Task: estimate the optB86b-vdW on r²SCAN geometries result for $\mathrm{Zn_{Ta}}$ in Ta$_{4}$N$_{5}$ (#87) (rich limits set by the pure elements or spontaneous vacancies, ignoring other compounds) (remark: not checked against measurements).
Answer: heat of solution of bulk zinc at the Ta-rich limit 3.09 eV and heat of solution of bulk zinc at the N-rich limit 0.53 eV

Q: What does PBE0-D3(BJ) on r²SCAN+rVV10 geometries give for one Ar atom in WO$_{3}$ with an amorphous structure (at one cell's lowest site, centred 3.15 Å from the nearest atom of the undisturbed glass, closest contact Ar to O 3.19 Å) (remark: not checked against measurements; a learned potential made the glass; its cells are open ones, with large voids)?
A: The insertion energy (from the gas phase, negative when bound) is -0.24 eV.

Q: What does r2SCAN meta-GGA give for interstitial Br in TaN (P-62m) (most stable site, Br takes a site of N and pushes that atom out, Br next to 5 Ta and 4 N, host N displaced off the lattice sites, Br taken from Br2 gas) (remark: not checked against measurements; the small cell strains the interstitial, raising its energy)?
A: The solution energy without ZPE correction is 9.09 eV and the ZPE-corrected solution energy is 9.13 eV.

Q: What does r2SCAN meta-GGA give for $\mathrm{Be_{Nb}}$ in Nb$_{2}$N (#162) (remark: not checked against measurements)?
A: The solution energy of Be relative to bulk Be and bulk Nb is 2.41 eV.

Q: What does PBEsol on r²SCAN geometries give for an interstitial Ir in porous organosilicate glass (SiCOH) (methyl:Si ratio 2:3) (charge 0, mean over cells' lowest sites) (remark: not checked against measurements; the glass is a bond-switching model)?
A: The solution energy with respect to elemental bulk Ir is 4.30 eV and the E$_{sol}$ (ref. free Ir atom) is -4.08 eV.

Task: estimate the r2SCAN meta-GGA result for $\mathrm{Na_{Ti}}$ in TiTaN$_{2}$ (#141) (an ordered alloy) (remark: not checked against measurements).
Answer: solution energy of Na relative to bulk Na and bulk Ti 1.55 eV

Task: estimate the r²SCAN+rVV10 on rescaled r²SCAN geometries result for S trapped at a vacancy of Mo in MoN (Pnma) (S next to 5 Mo and 4 N, host N displaced off the lattice sites, including the vacancy's formation, S taken from S2 gas, removed Mo referred to the pure element) (remark: not checked against measurements; the defect's cell may have distorted, which slightly raises its energy).
Answer: solution energy without ZPE correction 3.06 eV and solution energy with zero-point vibrational energy (ZPVE) evaluated at the r2SCAN level 3.11 eV

Task: estimate the optB86b-vdW on r²SCAN geometries result for $\mathrm{Zr_{Ti}}$ in TiSi (#62) (rich limits set by the pure elements or spontaneous vacancies, ignoring other compounds) (remark: not checked against measurements).
Answer: heat of solution of bulk zirconium at the Ti-rich limit -0.05 eV and heat of solution of bulk zirconium at the Si-rich limit -1.59 eV